Calculated properties

an extra Ni atom in borophosphosilicate glass with three B and two P to 14 Si, mean over cells' lowest sites by DD-PBE0 on r2SCAN geometries (remark: not checked against measurements; the glass is a bond-switching model) → transition level above valence band (+2/+1) 4.46 eV, transition level above valence band (+1/-1) 6.99 eV